Computed values

Li3YSb2 [P-3m1] | LDA | density of states within about 0.2 eV of the Fermi level: 0.062 states/eV per atom
IrNiSn4 [P4/mmm] | r²SCAN+rVV10 | density of states within about 0.2 eV of the Fermi level: 0.282 states/eV per atom
1T-niobium(IV) telluride [P-3m1] | r²SCAN | density of states within about 0.2 eV of the Fermi level: 0.626 states/eV per atom | mean Fermi velocity: 4.569 10⁵ m/s
MnCuAl2 [P4/mmm] | r²SCAN | density of states within about 0.2 eV of the Fermi level: 0.360 states/eV per atom | mean Fermi velocity: 6.339 10⁵ m/s | spin polarisation near the Fermi level: -26.66 % | largest spin moment on one atom: 3.118 μB
IrAu3 [I4/mmm], lattice parameters set to IrPt3 values | HSE06 | density of states within about 0.2 eV of the Fermi level: 0.567 states/eV per atom | mean Fermi velocity: 4.101 10⁵ m/s
HfTi2Ag3 [P4/mmm] | HSE06 | density of states within about 0.2 eV of the Fermi level: 0.974 states/eV per atom
Hf2Zr2Al3 [P6/mmm] | r²SCAN | density of states within about 0.2 eV of the Fermi level: 0.464 states/eV per atom
CaCuGa2Si [Imm2] | rSCAN | density of states within about 0.2 eV of the Fermi level: 0.194 states/eV per atom
ZrPd2Si2 [I4/mmm] | r²SCAN | density of states within about 0.2 eV of the Fermi level: 0.488 states/eV per atom
PdNi2InSb [P3m1] | HSE06 | density of states within about 0.2 eV of the Fermi level: 0.380 states/eV per atom
T′-La2CuO4 [I4/mmm] | LDA | density of states within about 0.2 eV of the Fermi level: 0.181 states/eV per atom
Sc2RuAl [P4/mmm], under an applied pressure of 1.5 GPa | HSE06 | density of states within about 0.2 eV of the Fermi level: 0.285 states/eV per atom | mean Fermi velocity: 6.286 10⁵ m/s
Ir2InGe [P4/mmm] | AM05 | density of states within about 0.2 eV of the Fermi level: 0.264 states/eV per atom | mean Fermi velocity: 7.626 10⁵ m/s
LiSrZnF6 [P312], (0001) plane strained biaxially by -0.75% | HSE06 | density of states within about 0.2 eV of the Fermi level: 0.903 states/eV per atom | energy relative to the unstrained cell: 0.378 meV/atom | mean in-plane stress, positive in tension: -0.637 GPa
BePbPAs [I2_12_12_1] | LDA | density of states within about 0.2 eV of the Fermi level: 0.035 states/eV per atom
Mg3Au2In [P4/mmm] | HSE06 | density of states within about 0.2 eV of the Fermi level: 0.281 states/eV per atom